First-principles data

According to r2SCAN, CoSi3P3 (P21) has an elastic constant C44 of 88.3 GPa, an elastic constant C55 of 111 GPa, an elastic constant C66 of 73.2 GPa, an elastic constant C15 of -0.8 GPa, an elastic constant C25 of -3.6 GPa and an elastic constant C35 of -0.5 GPa.